DFT results

## tetragonal CuAuLi8 in I4_1/a
DFT (r2SCAN) results
mean atomic volume: 16.0 A^3/atom